DFT results

HSE06+D3(BJ)//r²SCAN+rVV10 run on a 6-atom Ta cluster on bare monoclinic HfO2(-111), unreacted with the surface (remark: the same calculation in r2SCAN+rVV10 missed its lab check; the flat form isn't level) finished: energy of the heaped or upright form less the flat-lying form = -1.49 eV